Simulation summary

Q: What does r2SCAN give for LiAlGeSe$_4$ (space group I$\bar{4}$, tetragonal)?
A: The bulk modulus B$_0$ is 29 GPa.

Q: What does r2SCAN give for Na2GeTeO6 (space group P-31c)?
A: The bulk modulus B$_0$ is 88 GPa.

Task: estimate the r2SCAN+rVV10 result for Zr$_2$TaGe$_2$ (space group P4/mbm, tetragonal).
Answer: bulk modulus B$_0$ 160 GPa

Q: What does r2SCAN+rVV10 give for B82-Zr$_2$Al (space group P6$_3$/mmc, hexagonal)?
A: The bulk modulus B$_0$ is 109 GPa.